interstitial C at the asymmetric 104° grain boundary (2 -3 5)/(-1 0 -1) in MnP-type NiSi, site ranked 1 of 147 from the most stable by a learned potential, 0.79 solute atoms per nm² by r2SCAN meta-GGA (remark: not checked against measurements; may depend on the cell's size) -> segregation energy with the solute's ground-state site in bulk NiSi taken as zero (negative when bound) -1.67 eV